Calculated properties

alpha-gallium oxide in No. 167, Ag_i defect by r2SCAN with HSE06 band edges + a hydrogenic model with r2SCAN's band mass (remark: a lower state may be missing; less sure for a partly filled d or f shell; the host's gap may be too narrow) -> trap level Et − Ev (+/0) 4.62 eV, trap depth Ec − Et (+/0) 0.02 eV
dissociation of adsorbed Si3H8 into adsorbed SiH3SiH2 and SiH3 on the Si-terminated NbSi2(10-12) surface precovered with 13.7 silicon atoms per nm², 1.53 nm² of surface per periodic cell by rev-vdW-DF2 (remark: the layer has a lower arrangement that the search missed) -> length of the breaking Si-Si bond at the TS 2.65 Å, absolute value of the transition-state imaginary frequency, frozen slab 268 cm^-1, net adsorbate charge at the transition state from Bader analysis 0.04 e, ZPE(TS) − ZPE(reactant state) -0.04 eV